Computed values

## cubic palladium monogermanide in P213, no. 198, keeping the NiGe lattice
DFT-HSE06 results
lowest optical phonon frequency at Γ (imaginary shown as negative): 81.49 cm-1

## tetragonal AlScCu2S4 in I-42m, no. 121
DFT-PBEsol results
lowest optical phonon frequency at Γ (imaginary shown as negative): 66.54 cm-1
⟨ε∞⟩: 7.851
orientationally averaged refractive index in the long-wavelength limit: 2.802

## tetragonal ordered Ba0.5Sr0.5Mg in P4/mmm, no. 123
DFT-r2SCAN results
lowest optical phonon frequency at Γ (imaginary shown as negative): 35.17 cm-1

## rutile-type zirconium oxide, under an applied pressure of 2 GPa
rigid-ion Morse (force field) results
lowest optical phonon frequency at Γ (imaginary shown as negative): 137.3 cm-1

## tetragonal SnRuLu in P4/nmm, no. 129
HSE12s results
lowest optical phonon frequency at Γ (imaginary shown as negative): 81.70 cm-1

## monoclinic TlPS2Se2 in C2, no. 5
DFT-PBEsol results
lowest optical phonon frequency at Γ (imaginary shown as negative): 45.48 cm-1

## tetragonal In7NP6 in I-4m2, no. 119
DFT-HSE06 results
lowest optical phonon frequency at Γ (imaginary shown as negative): 43.53 cm-1

## tetragonal RbBrF in I4/mmm, no. 139, keeping the RbIF lattice
DFT-PBEsol results
lowest optical phonon frequency at Γ (imaginary shown as negative): 32.60 cm-1

## BaCaOSe in P63mc
BEEF-vdW results
lowest optical phonon frequency at Γ (imaginary shown as negative): 46.46 cm-1

## Au2ZnGeTe4 in I-42m
DFT-PBEsol results
lowest optical phonon frequency at Γ (imaginary shown as negative): 26.70 cm-1

## monoclinic NbZrSi2 in P21/m, no. 11
DFT-HSE06 results
lowest optical phonon frequency at Γ (imaginary shown as negative): 141.1 cm-1

## monoclinic gallium antimonate in C2/m, no. 12, keeping the ScSbO4 lattice
DFT-r2SCAN results
lowest optical phonon frequency at Γ (imaginary shown as negative): 80.95 cm-1
⟨ε∞⟩: 4.138
orientationally averaged refractive index in the long-wavelength limit: 2.034